DFT results

Q: What does r2SCAN ΔSCF on r2SCAN+rVV10 geometries give for an O atom (in CO2; bonded to C, and to Si of the surface) of reacted CO2 (inserted into a surface Si-O bond) on amorphous SiO₂ after drying, with 1.4 free OH/nm² and exposed, strained Si centers (adsorbate coverage of 0.69 per nm²) (remark: its lab check passed, but had no case like this; one small patch, and a learned potential made the glass; the surface is metastable, as it has a lower form; other products may be lower)?
A: The core-level O 1s binding energy (from the vacuum level of the adsorbate-free surface, calibrated to one measured line) is 539.00 eV, the core-level O 1s binding-energy shift (relative to the substrate's own line) is 0.83 eV, the initial-state part of the O 1s shift (relative to the substrate's own line) is 0.61 eV and the final-state (screening) part of the O 1s shift (relative to the substrate's own line) is 0.22 eV.